[DFT (PBE)] V₂FeNiS₂ [Pm]: mean distance d_avg of the 8 nearest atoms from the V site = 2.550 Å